Simulation summary

Formula; Space group; System; Method; Calculated smallest direct gap [eV]
ZnCdTe₂; P-4m2, tetragonal; at 3 GPa; HSE06@PBE; 1.825